First-principles data

- V_O + H near the interface of a-HfO2 on a-Al2O3, 0.9 Å from interface 1 on the amorphous Al2O3 side: HSE06 (remark: one site in one model; shallow levels aren't counted; the passivant doesn't stay bonded at the defect; a nearby site is lower; a lower state of another sort isn't counted; includes a wider rearrangement of the stack; its depth differs with its charge) stable charge state at the VBM of amorphous HfO2 3 e, charge state of lowest formation energy at the conduction band minimum of amorphous HfO2 -1 e